First-principles data

PbSn3Se4 (space group Cmmm, no. 65); revPBE0; theoretical smallest direct gap 0.385 eV
RbAgH2I4 (space group I222, no. 23); vdW-DF3-opt2 (remark: without LO-TO splitting); top optical phonon 744 cm⁻¹